First-principles data

According to r2SCAN, SbAs3N4O4 in P1 has a mean interatomic distance between arsenic and its 4 nearest neighbouring atoms of 1.754 Å.